Relaxed structures from a DFT study of these cases:
- the reaction Co(hfac)* + F* + Hhfac(g) → Co(hfac)2* + HF(g) at a top Co atom (originally bonded to 5 F) on CoF2(110)
- the reaction Co(hfac)2* → Co vacancy + Co(hfac)2(g) at a top Co atom (originally bonded to 5 F) on CoF2(110)
- the reaction Co* + 2 F* → Co vacancy + CoF2(g) at a top Co atom (originally bonded to 5 F) on CoF2(110)
- the reaction Co* + 2 F* + 2 Hhfac(g) → Co vacancy + Co(hfac)2(g) + 2 HF(g) at a top Co atom (originally bonded to 5 F) on CoF2(110)
- the vacancy left by removing a top Co atom (originally bonded to 5 F) and 2 F on CoF2(110)
- the etch reaction CoF2(s) + 2 Hhfac(g) → Co(hfac)2(g) + 2 HF(g) of bulk CoF2 (P42/mnm)
- a top Co atom (originally bonded to 5 F) carrying 1 hfac (the surface has 1 F fewer) on CoF2(110)
- a top Co atom (originally bonded to 5 F) carrying 2 hfac (the surface has 2 F fewer) on CoF2(110)

They can include metastable forms and reference structures, such as a clean host or a free molecule. Learned potentials proposed many of the starting structures, and made any amorphous part.

A slab (C10Co36F82H2O4), relaxed in r2SCAN+rVV10 with the first 30 atoms held:
134
Lattice="11.5765 0 0 -4.1447 10.8092 0 0 0 27.5" pbc="T T F"
F 0.19 0.276 6.003
F 9.145 2.075 6.001
F 6.523 3.876 6
F 3.904 5.678 6.001
F 1.286 7.481 6.003
F -1.335 9.284 6.003
F 6.504 1.039 6.898
F 3.883 2.842 6.898
F 1.262 4.644 6.903
F -1.357 6.446 6.908
F 7.601 8.246 6.908
F 4.981 10.047 6.903
Co 10.297 0.946 7.121
Co 7.676 2.747 7.12
Co 5.057 4.548 7.12
Co 2.437 6.349 7.122
Co -0.183 8.152 7.122
Co -2.804 9.954 7.122
Co 4.515 0.954 7.244
Co 1.894 2.757 7.248
Co 2.992 9.961 7.248
F 2.507 0.842 7.344
F -0.114 2.643 7.347
F 8.842 4.444 7.35
Co -0.726 4.559 7.258
F 6.224 6.244 7.349
Co 8.232 6.361 7.263
F 3.605 8.045 7.347
Co 5.613 8.161 7.257
F 0.984 9.848 7.343
F 8.833 1.641 8.473
F 6.226 3.444 8.494
F 3.608 5.23 8.468
F 0.987 7.045 8.478
F -1.633 8.85 8.485
F 7.319 10.642 8.479
F 4.557 1.023 9.204
F 1.928 2.819 9.212
F -0.734 4.605 9.233
F 3.05 9.999 9.215
F 8.236 6.378 9.257
F 5.644 8.159 9.253
F 2.044 0.157 10.33
F -0.57 1.94 10.32
F 3.122 7.367 10.329
F 0.505 9.173 10.33
Co 8.962 1.775 10.435
F 8.347 3.749 10.399
Co 3.69 5.401 10.425
F 5.745 5.536 10.402
Co 1.64 10.797 10.447
Co 3.158 1.793 10.466
Co 0.53 3.59 10.494
Co 6.321 3.583 10.474
Co 1.068 7.197 10.458
Co -1.541 8.991 10.476
Co 4.274 8.972 10.537
Co 7.431 10.778 10.467
F 6.905 1.63 10.628
F 4.285 3.435 10.631
F 1.654 5.234 10.576
Co 9.468 5.4 10.574
F -0.971 7.032 10.587
Co 6.881 7.178 10.58
F 8.004 8.815 10.598
F 5.39 10.609 10.569
F 4.419 0.81 11.739
F 2.857 9.828 11.739
F 1.826 2.604 11.755
F -0.846 4.349 11.766
F 8.07 6.169 11.886
F 5.48 7.925 11.869
F 0.105 0.065 12.442
F 9.076 1.871 12.397
F 3.772 5.59 12.401
F 1.169 7.374 12.431
F -1.43 9.184 12.462
F 6.336 3.676 12.553
F -1.307 6.436 13.469
F 4.907 10.077 13.507
F 1.268 4.612 13.568
Co 4.916 4.554 13.644
F 7.551 8.167 13.632
Co 4.388 0.817 13.691
F 6.422 1.077 13.717
Co 7.705 2.641 13.678
Co 1.83 2.704 13.731
F 3.895 2.8 13.724
Co -0.785 4.483 13.743
Co 2.936 9.925 13.698
Co 10.278 0.875 13.811
F 8.689 4.351 13.797
Co 2.35 6.324 13.788
Co -0.223 8.1 13.814
F -0.133 2.527 13.857
Co 8.305 6.338 13.94
F 3.483 8.015 13.9
Co 5.542 8.144 13.868
Co -2.867 9.865 13.853
F 2.443 0.813 14.049
F 0.967 9.809 14.041
O 6.098 6.054 14.638
F 8.804 1.662 14.909
F 3.568 5.202 14.898
F 1.005 7.084 14.977
F -1.526 8.979 14.993
F 7.335 10.685 14.97
F 6.136 3.49 15.243
O -0.89 4.554 15.691
O 8.632 6.569 15.845
O 5.339 8.659 15.758
C 5.992 5.797 15.913
C 6.315 4.353 16.344
F 1.506 3.831 16.399
C -0.402 5.248 16.607
F 7.563 4.18 16.728
C -2.166 6.947 16.759
C 5.333 7.99 16.801
C 5.645 6.622 16.944
F 8.041 8.894 16.919
C 0.92 4.727 17.218
C -0.966 6.386 17.184
F 5.502 3.901 17.282
F 1.801 5.702 17.46
C -2.691 8.125 17.603
H 5.6 6.2 17.936
F 3.555 9.008 17.936
H -0.437 6.872 17.99
C 4.875 8.775 18.046
F -1.716 8.894 18.093
F 5.502 9.942 18.125
F 0.674 4.1 18.381
F 8.195 7.623 18.66
F 5.081 8.099 19.182

A slab (C10Co36F82H2O4), relaxed in r2SCAN+rVV10 with the first 30 atoms held:
134
Lattice="11.5765 0 0 -4.1447 10.8092 0 0 0 27.5" pbc="T T F"
F 0.19 0.276 6.003
F 9.145 2.075 6.001
F 6.523 3.876 6
F 3.904 5.678 6.001
F 1.286 7.481 6.003
F -1.335 9.284 6.003
F 6.504 1.039 6.898
F 3.883 2.842 6.898
F 1.262 4.644 6.903
F -1.357 6.446 6.908
F 7.601 8.246 6.908
F 4.981 10.047 6.903
Co 10.297 0.946 7.121
Co 7.676 2.747 7.12
Co 5.057 4.548 7.12
Co 2.437 6.349 7.122
Co -0.183 8.152 7.122
Co -2.804 9.954 7.122
Co 4.515 0.954 7.244
Co 1.894 2.757 7.248
Co 2.992 9.961 7.248
F 2.507 0.842 7.344
F -0.114 2.643 7.347
F 8.842 4.444 7.35
Co -0.726 4.559 7.258
F 6.224 6.244 7.349
Co 8.232 6.361 7.263
F 3.605 8.045 7.347
Co 5.613 8.161 7.257
F 0.984 9.848 7.343
F 8.852 1.661 8.474
F 6.241 3.467 8.491
F 3.627 5.264 8.486
F 1.006 7.076 8.493
F -1.611 8.874 8.489
F 7.337 10.675 8.48
F 4.519 0.964 9.21
F 1.905 2.76 9.205
F -0.775 4.576 9.228
F 3.017 9.95 9.213
F 8.212 6.337 9.265
F 5.618 8.126 9.252
F 2.039 0.151 10.433
Co 8.945 1.774 10.441
F -0.582 1.946 10.415
Co 0.528 3.601 10.444
F 3.133 7.362 10.446
F 6.899 1.629 10.531
Co 3.162 1.789 10.486
F 4.28 3.421 10.536
Co 6.317 3.587 10.475
F 8.362 3.763 10.463
F 1.656 5.226 10.498
Co 3.696 5.389 10.468
F 5.75 5.554 10.479
F -0.974 7.028 10.528
Co 1.072 7.186 10.484
F 8.003 8.823 10.494
Co -1.548 8.98 10.481
Co 4.289 8.975 10.543
F 0.499 9.163 10.455
F 5.39 10.616 10.509
Co 1.637 10.798 10.459
Co 7.422 10.775 10.463
Co 9.467 5.414 10.591
Co 6.894 7.184 10.582
F 1.817 2.68 11.73
F 2.922 9.91 11.722
F 4.462 0.872 11.772
F -0.725 4.489 11.764
F 8.189 6.37 11.948
F 5.662 8.111 11.883
F 8.961 1.726 12.412
F 6.278 3.563 12.49
F 3.634 5.347 12.452
F 0.982 7.13 12.47
F -1.643 8.935 12.486
F 7.433 10.702 12.46
F 3.467 7.96 13.433
F 8.829 4.257 13.461
F 2.458 0.838 13.706
Co 4.486 0.893 13.743
Co 1.854 2.745 13.683
Co 7.66 2.657 13.702
Co -0.762 4.48 13.729
F 6.171 6.13 13.739
Co 2.957 9.87 13.685
F 4.946 10.05 13.72
Co 10.264 0.884 13.786
F 6.527 0.991 13.833
F -0.141 2.553 13.752
F 3.836 2.83 13.847
Co 4.955 4.515 13.791
Co 2.37 6.33 13.845
F 0.953 9.786 13.766
Co -2.811 9.967 13.833
F -1.388 6.377 13.898
Co 5.47 8.029 13.887
Co -0.244 8.1 13.86
F 1.234 4.613 13.981
Co 8.186 6.13 13.995
F 8.992 1.908 14.941
F 0.032 0.05 14.975
O 6.21 3.468 15.034
F 3.734 5.458 14.987
F 1.123 7.299 15.013
O 7.521 7.959 14.957
F -1.398 9.289 14.957
O 4.693 8.376 15.664
O 8.206 5.211 15.796
F 4.897 1.198 15.998
F -0.854 4.319 16.077
C 7.584 8.263 16.205
C 6.315 3.115 16.259
F -1.782 7.277 16.404
C 8.399 4.27 16.582
C 5.26 8.959 16.612
F 3.429 10.445 16.683
C 5.144 2.297 16.803
F 4.024 3.017 16.8
C 7.417 3.362 17.043
C -2.723 7.955 17.042
C 6.603 8.876 16.97
C 9.841 4.099 17.109
F -2.197 9.081 17.534
C 4.295 9.784 17.481
F 10.075 2.877 17.57
H 7.587 2.795 17.946
H 6.898 9.271 17.932
F 5.353 1.823 18.023
F -1.436 4.976 18.061
F 8.472 7.206 18.104
F 4.925 10.692 18.234
F 3.581 8.994 18.288

A slab (C10Co36F82H2O4), relaxed in r2SCAN+rVV10 with the first 30 atoms held:
134
Lattice="11.5765 0 0 -4.1447 10.8092 0 0 0 27.5" pbc="T T F"
F 0.19 0.276 6.003
F 9.145 2.075 6.001
F 6.523 3.876 6
F 3.904 5.678 6.001
F 1.286 7.481 6.003
F -1.335 9.284 6.003
F 6.504 1.039 6.898
F 3.883 2.842 6.898
F 1.262 4.644 6.903
F -1.357 6.446 6.908
F 7.601 8.246 6.908
F 4.981 10.047 6.903
Co 10.297 0.946 7.121
Co 7.676 2.747 7.12
Co 5.057 4.548 7.12
Co 2.437 6.349 7.122
Co -0.183 8.152 7.122
Co -2.804 9.954 7.122
Co 4.515 0.954 7.244
Co 1.894 2.757 7.248
Co 2.992 9.961 7.248
F 2.507 0.842 7.344
F -0.114 2.643 7.347
F 8.842 4.444 7.35
Co -0.726 4.559 7.258
F 6.224 6.244 7.349
Co 8.232 6.361 7.263
F 3.605 8.045 7.347
Co 5.613 8.161 7.257
F 0.984 9.848 7.343
F 8.836 1.638 8.474
F 6.233 3.437 8.484
F 3.605 5.245 8.49
F 0.992 7.053 8.487
F -1.618 8.866 8.485
F 7.317 10.65 8.459
F 4.555 1.004 9.214
F 1.897 2.794 9.219
F -0.747 4.593 9.249
F 8.254 6.395 9.223
F 5.669 8.175 9.248
F 3.044 10.006 9.218
F 2.068 0.158 10.334
Co 8.947 1.772 10.432
F -0.589 1.952 10.365
F 8.365 3.727 10.428
F 5.724 5.567 10.377
F 3.13 7.37 10.376
F 0.528 9.174 10.366
Co -4.13 10.778 10.409
Co 5.789 0 10.475
Co 3.167 1.802 10.477
Co 0.514 3.604 10.506
Co 6.317 3.625 10.451
Co 3.69 5.403 10.482
Co 1.088 7.197 10.469
Co -1.517 8.987 10.468
Co 4.286 8.984 10.514
F 6.904 1.647 10.642
F 4.281 3.434 10.581
F 1.641 5.229 10.582
Co 9.468 5.418 10.572
F -0.942 7.041 10.604
Co 6.914 7.173 10.615
F 8.035 8.836 10.589
F 5.403 10.636 10.579
F 2.892 9.854 11.749
F 4.446 0.858 11.788
F 1.821 2.639 11.759
F -0.836 4.391 11.848
F 8.135 6.162 11.789
F 5.526 8.067 11.836
F 0.187 0.115 12.364
F 9.025 1.829 12.465
F 6.307 3.733 12.47
F 3.656 5.451 12.476
F 1.125 7.26 12.465
F -1.38 9.132 12.477
Co 7.653 2.822 13.545
Co 10.407 0.917 13.636
F 5.018 10.176 13.611
Co 4.573 0.969 13.75
Co 1.936 2.779 13.71
Co 3.007 9.925 13.707
Co -2.76 9.987 13.742
F 6.632 1.099 13.771
F -0.04 2.526 13.806
F 3.922 2.881 13.775
Co -0.798 4.501 13.829
F 3.521 8.023 13.785
Co -0.174 8.093 13.803
Co 5.609 8.133 13.848
F 7.653 8.346 13.81
F 1.2 4.631 13.937
Co 4.984 4.644 13.865
Co 2.39 6.348 13.898
F 0.98 9.853 13.929
F 2.556 0.832 13.958
F 6.043 6.249 13.979
F -1.428 6.373 13.984
F 9.227 3.463 14.44
F 0.02 0.048 14.895
O 6.318 3.532 15.014
F 1.024 7.191 15.037
F -1.669 8.775 14.985
F 3.58 5.301 15.054
Co 8.609 7.171 15.112
O 8.233 5.42 15.839
O 5.469 8.586 15.761
F 9 0.884 15.96
F 5.073 1.266 15.987
F 3.345 10.13 15.971
C 6.445 3.217 16.248
F -0.794 4.666 16.44
C 5.578 9.488 16.612
C 4.471 10.568 16.615
C 8.434 4.543 16.687
C 5.299 2.365 16.803
F 4.162 3.053 16.817
O 7.983 7.906 16.789
C 7.502 3.546 17.065
C 9.807 4.589 17.383
C 7.747 8.888 17.532
C 6.592 9.665 17.554
F 8.238 0.13 17.833
F -1.539 9.338 17.909
F 5.533 1.88 18.015
H 7.636 3.03 18.004
F 10.049 3.505 18.123
F -1.659 5.669 18.155
H 6.521 10.476 18.262
C -2.711 9.203 18.539
F -2.937 10.327 19.236
F -2.592 8.195 19.419

A slab (C10Co36F82H2O4), relaxed in r2SCAN+rVV10 with the first 30 atoms held:
134
Lattice="11.5765 0 0 -4.1447 10.8092 0 0 0 27.5" pbc="T T F"
F 0.19 0.276 6.003
F 9.145 2.075 6.001
F 6.523 3.876 6
F 3.904 5.678 6.001
F 1.286 7.481 6.003
F -1.335 9.284 6.003
F 6.504 1.039 6.898
F 3.883 2.842 6.898
F 1.262 4.644 6.903
F -1.357 6.446 6.908
F 7.601 8.246 6.908
F 4.981 10.047 6.903
Co 10.297 0.946 7.121
Co 7.676 2.747 7.12
Co 5.057 4.548 7.12
Co 2.437 6.349 7.122
Co -0.183 8.152 7.122
Co -2.804 9.954 7.122
Co 4.515 0.954 7.244
Co 1.894 2.757 7.248
Co 2.992 9.961 7.248
F 2.507 0.842 7.344
F -0.114 2.643 7.347
F 8.842 4.444 7.35
Co -0.726 4.559 7.258
F 6.224 6.244 7.349
Co 8.232 6.361 7.263
F 3.605 8.045 7.347
Co 5.613 8.161 7.257
F 0.984 9.848 7.343
F 8.833 1.641 8.472
F 6.227 3.445 8.494
F 3.608 5.23 8.468
F 0.987 7.046 8.479
F -1.634 8.85 8.485
F 7.319 10.643 8.479
F 4.557 1.025 9.203
F 1.923 2.822 9.212
F -0.735 4.604 9.235
F 3.049 9.998 9.214
F 8.239 6.375 9.258
F 5.646 8.158 9.252
F 2.043 0.158 10.328
F -0.571 1.942 10.321
F 3.123 7.368 10.328
F 0.505 9.176 10.33
Co 8.961 1.775 10.435
F 8.347 3.751 10.402
Co 3.69 5.401 10.425
F 5.747 5.536 10.402
Co 1.64 10.799 10.445
Co 3.156 1.795 10.462
Co 0.525 3.594 10.499
Co 6.322 3.585 10.474
Co 1.069 7.199 10.459
Co -1.541 8.992 10.475
Co 4.275 8.972 10.535
Co 7.43 10.779 10.465
F 6.903 1.632 10.625
F 4.285 3.435 10.63
F 1.653 5.235 10.576
Co 9.472 5.4 10.579
F -0.97 7.033 10.585
Co 6.884 7.177 10.578
F 8.004 8.815 10.598
F 5.39 10.609 10.566
F 4.42 0.816 11.738
F 2.859 9.831 11.737
F 1.824 2.604 11.751
F -0.846 4.352 11.778
F 8.071 6.167 11.89
F 5.485 7.927 11.868
F 0.104 0.065 12.44
F 9.067 1.862 12.396
F 3.777 5.593 12.4
F 1.175 7.384 12.429
F -1.43 9.19 12.46
F 6.338 3.679 12.554
F -1.293 6.452 13.461
F 4.907 10.078 13.509
F 1.278 4.626 13.561
Co 4.922 4.563 13.647
F 7.556 8.173 13.634
Co 4.39 0.831 13.689
F 6.424 1.082 13.719
Co 7.708 2.644 13.677
Co 1.826 2.713 13.722
F 3.892 2.812 13.727
Co 2.936 9.929 13.694
Co 10.276 0.874 13.807
F -0.142 2.528 13.845
F 8.696 4.347 13.816
Co -0.782 4.488 13.77
Co 2.355 6.333 13.787
Co -0.216 8.111 13.813
Co -2.864 9.873 13.849
Co 8.317 6.347 13.937
F 3.489 8.021 13.893
Co 5.546 8.145 13.866
F 2.442 0.823 14.041
F 0.965 9.821 14.033
O 6.113 6.056 14.638
F 8.81 1.67 14.911
F 3.579 5.22 14.901
F 1.023 7.114 14.979
F -1.522 8.991 14.992
F 7.34 10.693 14.969
F 6.138 3.491 15.246
O -0.774 4.621 15.668
O 8.665 6.566 15.839
O 5.337 8.657 15.756
C 6.008 5.798 15.913
C 6.333 4.354 16.343
F 1.569 3.889 16.472
C -0.336 5.313 16.613
F 7.586 4.18 16.711
C -2.144 6.969 16.752
C 5.341 7.99 16.8
C 5.662 6.624 16.944
F 8.02 8.884 16.907
C -0.938 6.43 17.186
F 5.532 3.906 17.292
C 0.97 4.801 17.258
F 1.844 5.784 17.493
C -2.69 8.14 17.59
H 5.622 6.203 17.937
H -0.43 6.918 18.005
C 4.876 8.765 18.048
F 3.536 8.874 18
F -1.728 8.935 18.065
F 5.395 9.986 18.069
F 0.703 4.204 18.432
F 8.218 7.633 18.658
F 5.199 8.141 19.187
